Calculated properties

With r2SCAN, we obtain for Y<sub>2</sub>TiIr<sub>4</sub>Ge<sub>3</sub> (P-4m2) a plasma energy ħω_p of 2.81 eV, an rms band velocity at the Fermi level of 3.32 ×10⁵ m/s, a λ × ρ<sub>0</sub> of 22.0 ×10⁻¹⁶ Ω m², a minimum plasma frequency of 1.86 eV, an ω<sub>p</sub>,max of 3.19 eV and a ρλ along the most favorable axis of 17.4 ×10⁻¹⁶ Ω m².

Calculations on YAgIn<sub>3</sub> (I4mm) with r2SCAN yield a mean Bader basin volume V<sub>Bader</sub> of Y of 19.6 Å3, a mean Bader basin volume V<sub>Bader</sub> of Ag of 24.7 Å3 and a mean Bader basin volume V<sub>Bader</sub> of In of 25.7 Å3.